We ran DFT (r2SCAN) on GaV4C3 in P63/mmc, no. 194 and found that its calculated bandgap energy is 0.00 eV. We ran r²SCAN+rVV10 on SnFe2I8 in C2/m, no. 12 and found that its calculated bandgap energy is 0.82 eV. We ran hybrid DFT (HSE06) on In4SbAs3 in I-42m, no. 121 and found that its calculated bandgap energy is 0.21 eV. When K2Cu2CdC6N6 in C2/m, no. 12 is calculated with DFT-PBEsol, the calculated bandgap energy is 2.75 eV. We ran r²SCAN+U on Fe2BaO4 in C2, no. 5 and found that its calculated bandgap energy is 3.41 eV. We ran DD-r²SCANH with spin-orbit coupling on AuLiCl2 in P42/mcm, no. 132 and found that its calculated bandgap energy is 4.91 eV. We ran DD-RSH-CAM with spin-orbit coupling on CuLi5Se3 in Imm2, no. 44 and found that its calculated bandgap energy is 4.02 eV. We ran DFT-PBE on NaRbTe in P4/nmm, no. 129 and found that its calculated bandgap energy is 1.89 eV. We ran hybrid DFT (HSE06) on Sn4Pd3Zr4 in P-43m, no. 215 and found that its calculated bandgap energy is 0.00 eV. When Zn2AgBS4 in I-4, no. 82 is calculated with hybrid DFT (HSE06), the calculated bandgap energy is 2.84 eV. We ran hybrid DFT (HSE06) on La2Tm4O9 in R-3 (remark: 4f levels left out) and found that its calculated bandgap energy is 4.88 eV. When Li11MoTc9O40 in Amm2 is calculated with hybrid DFT (HSE06), the calculated bandgap energy is 3.83 eV. We ran HSEsol on SiPN in Pnma and found that its calculated bandgap energy is 1.58 eV. When Ba2Pt9Ag2Zn6 in R-3m is calculated with DFT (r2SCAN), the calculated bandgap energy is 0.00 eV. When (NH4)2B4O7·H2O in C2, no. 5 is calculated with an optimally tuned hybrid, the calculated bandgap energy is 7.63 eV. We ran hybrid DFT (HSE06) on NbLi2NaO4 in I-42m, no. 121 and found that its calculated bandgap energy is 6.58 eV.